DFT results

a free-standing (011) film of 8 cation layers cut from monoclinic (P21/c) ZrO2, with 3 × (O added as a peroxide) on each face per 38 Å² cell / one-shot HSE06 on r2SCAN+rVV10 orbitals and geometries (remark: not checked against measurements; the k-mesh can miss a band edge) / E_vac − E_CBM(bulk) averaged over both faces: 3.08 eV
orthorhombic-phase (100) Hf₀.₅Zr₀.₅O₂ on top of a-SiO₂, O atom (bonded to 2 Si at 1.60 to 1.61 Å with an angle of 131°; 4.4 Å from the defect's centre; 2.0 Å into the amorphous SiO2 from the interface) at an O vacancy (charge +2; 0.7 Å into the amorphous SiO2 from the interface) in a stack / HSE06 hybrid DFT (remark: one small model of the interface; the alloy is an ordered stand-in; atoms move off their sites) / ground-state intrinsic atomic orbital (IAO) charge on the oxygen atom: -0.92 e
O_i in a-In-Ga-Zn-O (In:Ga:Zn = 1:1:2), site whose q = 0 relaxed structure is a peroxide, cation distances 1.97 Å (Ga) and 2.05 Å (Ga) for one O, 1.92 Å (Ga) and 1.95 Å (Zn) for the other / HSE06 (relaxed in HSE06) (remark: a learned potential made the glass; not checked against measurements, and a related check on crystals missed; one site in one model; includes a lasting rearrangement of the glass) / U_eff: -0.84 eV
low-density amorphous InGaZnO₄ (5.53 g/cm³), Ga atom (neighbours O at 1.82, 1.83, 1.83 and 1.86 Å; nearest metal Zn at 3.08 Å), non-defective cell, melt-quench realization 3 / HSE06 ΔSCF on r2SCAN geometries (remark: not checked against measurements; a learned potential made the glass) / Ga 2p binding energy relative to the average for gallium in the defect-free film: -0.29 eV
amorphous SiO₂ with 4.1 OH per 100 Å² of surface, reaction O-H* + HfCp(OMe)3 → O-Hf(C5H5)(OMe)2* + MeOH (HfCp(OMe)3 = (cyclopentadienyl)trimethoxohafnium) at a full inhibitor layer of (dimethylamino)trimethylsilane (bound by SiMe3(NMe2) + H* → SiC3H9* + C2H7N; 2.8 per nm²), 1.45 nm² of surface per supercell / r2SCAN+rVV10 (remark: one patch of a glass that a learned potential made; the slab has a lower form) / QTAIM charge of the reacting H atom at the transition state: 0.64 e / QTAIM charge of the reacting Hf atom at the transition state: 2.54 e
Si(001)–SiO₂ interface model 2, Si atom (bonded to 1 O at 1.61 Å, 1 H at 1.67 Å and 2 Si at 2.36 to 2.46 Å; bonded to the added H; 0.1 Å into the Si from the interface) at interstitial H (charge +1; 0.2 Å into the Si from the interface) in a stack / r2SCAN ΔSCF on HSE06 geometries (remark: atoms' shifts narrowly missed their lab check; one small model of the interface; includes a wider rearrangement of the stack; atoms move off their sites; the frozen core made Si's shifts 12% too large in test molecules) / BE(Si 2p) − mean BE(Si 2p inside defect-free Si): 2.40 eV
AlH₂(CH₃)* dissociation to AlH₂* + CH₃* on Al₃Ta(110)-Al / RPBE//rev-vdW-DF2 / forward activation barrier from the adsorbed reactant: 0.99 eV / apparent activation barrier, referenced to the gas-phase reactant: -0.71 eV
association complex formed by AlF₃ and SiH₂I₂ in the gas phase before they exchange ligands to yield AlF₂I and SiH₂FI, spin singlet / PBE0-D3(BJ)//ωB97X-D3(BJ) (remark: not checked against measurements) / H − H(separated reactants) at 298 K: -57.7 kJ/mol